La2Rh2Cd in P4/mbm, (100) surface, 3.8 Å film by MACE-MPA-0 (machine-learned potential) → surface formation energy 0.81 J/m2
NaFeO2 in R-3m, (11-20) surface, 5.7 Å film by DFT (LDA) → surface formation energy 1.45 J/m2
(10-10) hexagonal InP surface in No. 194, 10.1 Å film by PET-OMat-S (machine-learned potential) → surface formation energy 0.51 J/m2 [measured: InP (F-43m): surface energy = 0.86 J/m² (single crystal, (110) face, indentation bend fracture)]
CuAlTe2 in I-42d, (110) surface, 8.5 Å film by WC (remark: doubtful: it includes the strain energy of another functional's geometry) → surface formation energy 0.41 J/m2
(11-20) rhombohedral LiYNCl surface in No. 160, 3.5 Å film by DFT-PBE → surface formation energy 0.72 J/m2
(010) m-ZrO2 surface, 7.9 Å film by SevenNet-l3i5 (machine-learned potential) → surface formation energy 2.00 J/m2 [measured: ZrO2 (monoclinic, P21/c): mean surface energy = 1.9 J/m² (surface enthalpy, derived from calorimetric data)]
(11-20) trigonal Ga2CO surface in No. 156, 5.0 Å film by SevenNet-l3i5 (machine-learned potential) → surface formation energy 1.09 J/m2
(110) monoclinic GaNbO4 surface in No. 12, 10.8 Å film by MACE-MPA-0 (machine-learned potential) → surface formation energy 0.65 J/m2
PtFe in R-3m, (10-10) surface, 3.9 Å film by MEAM (force field) → surface formation energy 2.43 J/m2
(110) tetragonal CdSiBi2 surface in No. 122, 9.2 Å film by DFT-PBE (remark: doubtful: it includes the strain energy of another functional's geometry) → surface formation energy 0.34 J/m2
(10-11) rhombohedral Au4Ag surface in No. 166, 10.1 Å film by PET-OMat-S (machine-learned potential) → surface formation energy 0.80 J/m2
SnGeSb2Te5 in Cm, (010) surface, 6.2 Å film by DFT-PBEsol (remark: doubtful: it includes the strain energy of another functional's geometry) → surface formation energy 0.20 J/m2